Calculated properties

Q: What does RPBE//rev-vdW-DF2 give for F atom adsorbed on Rh(111) at a Zn precoverage of 11.9 nm⁻² (simulation cell of 1.01 nm² in the surface plane) (remark: the same calculation in rev-vdW-DF2 missed its lab check on clean surfaces; the surface itself rearranges; the layer rearranges into a higher form than its reference, and a lower one may exist)?
A: The adsorption energy (negative values indicate binding) is -4.21 eV and the weakening of adsorption relative to the clean surface (positive if weaker) is -0.98 eV.

Task: estimate the RPBE//rev-vdW-DF2 result for Ni(CO)4 on Ni/Si-terminated NiSi(111) with 3.5 preadsorbed CH3 per nm² (simulation cell of 1.16 nm² in the surface plane) (remark: the same calculation in rev-vdW-DF2 missed its lab check on clean surfaces).
Answer: adsorption energy (negative values indicate binding) 0.24 eV

Task: estimate the RPBE//rev-vdW-DF2 result for AlH3(N(CH3)3) on the O-covered Ru(0001) surface (9.8 O nm⁻²) (simulation cell of 1.02 nm² in the surface plane) (remark: the same calculation in rev-vdW-DF2 missed its lab check on clean surfaces; it may split as it lands).
Answer: adsorption energy (negative values indicate binding) -2.27 eV and weakening of adsorption relative to the clean surface (positive if weaker) 0.76 eV

Task: estimate the r²SCAN+rVV10 result for SiHMe3 adsorbed on bare rutile SnO2(110) (molecular adsorption, coverage 0.78 nm⁻²) (remark: not checked against measurements; depends on the slab's thickness; at best metastable, as a reacted form is lower in r2SCAN+rVV10).
Answer: E_ads (negative for stable adsorption) -1.32 eV

Task: estimate the HSE06-D3//r²SCAN+rVV10 result for C2H4 adsorbed on hydroxylated monoclinic HfO2(001), with 7.6 bridging OH per nm² (coverage 0.95 per nm², intact) (remark: not checked against measurements).
Answer: E_ads (negative for stable adsorption) -0.45 eV

Task: estimate the rev-vdW-DF2 result for the MoCl4 adsorbate on the Si termination of Mo3Si(110) with an existing CH3 adlayer (7.4 CH3 nm⁻²) (simulation cell of 1.35 nm² in the surface plane) (remark: this method missed its lab check on clean surfaces; the layer has a lower arrangement that the search missed).
Answer: adsorption energy (negative values indicate binding) -0.34 eV

Task: estimate the RPBE-D3//r²SCAN+rVV10 result for WF6 on the As-dimer-terminated GaAs(100)-(2×2) surface with one H on each dimer (molecular adsorption, coverage 0.78 nm⁻²) (remark: not checked against measurements).
Answer: E_ads (negative for stable adsorption) -0.14 eV

Task: estimate the RPBE//rev-vdW-DF2 result for H2 adsorbed on H-precovered (15.7 nm⁻²) Si-terminated TaSi2(10-12) (simulation cell of 1.53 nm² in the surface plane) (remark: the same calculation in rev-vdW-DF2 missed its lab check on clean surfaces; the surface itself rearranges; the layer rearranges into a lower form than its reference; the search may have missed a lower arrangement of the layer).
Answer: adsorption energy (negative values indicate binding) 0.02 eV and weakening of adsorption relative to the clean surface (positive if weaker) 0.01 eV